Computed values

Within r²SCAN+rVV10, C14 TaCo2 (P63/mmc) is found to have a density of states within about 0.4 eV of the Fermi level of 1.236 states/eV per atom, a spin polarisation near the Fermi level of -15.77 % and a largest spin moment on one atom of 1.665 μB.